| compound | symmetry | theory | net moment [μB/atom] |
|---|---|---|---|
| CuGa3Sr2 | P6/mmm | r²SCAN | 0.0 |
| La3SbSe2 | Immm | GGA-PBEsol | 0.0 |